Compound; Space group; System; Method; Remark; Result
IrCo4Pt; P-3m1; (10-10) slab, d_slab = 11.3 Å; HSE06; doubtful: it includes the strain energy of another functional's geometry; surface energy 1.82 J/m2
beta-LiSn; -; (001) slab, d_slab = 10.7 Å; HSE06; doubtful; density of states within about 0.2 eV of the Fermi level 0.363 states/eV per atom